DFT results

The initial uptake of tricarbonyl(trimethylenemethane)ruthenium after the inhibitor butylphosphonic acid (100 Pa; a full layer wherever it stays) on Cu2O(100) model of Cu native oxide with 5.6 bridging OH nm⁻² compared with amorphous SiO2 with 4.1 OH nm⁻² (precursor at 10 Pa) was studied in transition-state theory on optB88-vdW//r2SCAN+rVV10 (no better than guessing on published processes) (remark: r2SCAN+rVV10 missed its lab check on sticking probabilities; first steps on ideal surfaces, not a film's selectivity; one patch of a glass that a learned potential made; the reference surface relaxed to a lower form; the slab has a lower form; this approach missed its lab check on selectivity; uptake on SiO2 may be too high; uptake on oxidised Cu may be too low), where its base-10 logarithm of the oxidized-Cu-to-SiO2 uptake rate ratio at 150 °C equals -65.4, its base-10 logarithm of the oxidized-Cu-to-SiO2 uptake rate ratio at 250 °C equals -52.7 and its base-10 logarithm of the oxidized-Cu-to-SiO2 uptake rate ratio at 350 °C equals -44.1.